Computed values

* Rh (Fm-3m), cleavage through a sheet of Hf on Rh sites in the (111) plane, 4.0 Hf per nm² or 1 per 4 primitive cells of the plane, neutral cell, cut between atomic planes 2.19 Å apart: PBEsol on rescaled r2SCAN geometries (remark: the same calculation in r2SCAN missed its lab check; may be of another magnetic state) change in relaxed work of separation per Hf atom (bulk-to-surface segregation energy, negative if embrittling) -0.05 eV, relative change in relaxed cleavage energy compared with the pristine crystal -0.7 %